{"compound": "VSb2", "space_group": "I4/mcm, No. 140", "system": "-3% (110) biaxial strain", "method": "HSE06 hybrid DFT", "remark": "without LO-TO splitting", "highest phonon wavenumber at q = 0 (without LO–TO splitting) [cm-1]": 302}
{"compound": "BaGeTeO6", "space_group": "P-6c2, No. 188", "method": "r2SCAN meta-GGA", "remark": "without LO-TO splitting", "highest phonon wavenumber at q = 0 (without LO–TO splitting) [cm-1]": 734}